Calculated properties

[MACE-MPA-0 (machine-learned potential)] alpha-PbF2 (space group Pnma), (010) surface, 3.9 Å film: E_surf = 0.2 J/m^2
[DFT (PBE)] FeCoB (space group Ima2), (010) slab, 10.0 Å film (remark: doubtful: it includes the strain energy of another functional's geometry): E_surf = 3.4 J/m^2